Nb₂V₂CrMoAl₂ (Pm, no. 6), 1:1 superlattice / r2SCAN (remark: doubtful) / degree of spin polarisation around EF 0.20 % / highest spin moment of any atom 2.236 Bohr magnetons